First-principles data

MnFePd6 in P4/mmm | DFT-PBEsol | magnetic moment 1.09 μB/atom